Calculated properties

PBE0-D3(BJ) run on gas-phase reaction HfCl3(NHtBu) → HfCl3 + NHtBu (remark: not checked against measurements) finished: bond strength as the dissociation enthalpy at T = 298 K = 421.1 kJ mol⁻¹, molar reaction entropy Δ_rS_m at 298 K and 1 bar = 186 J/(mol K)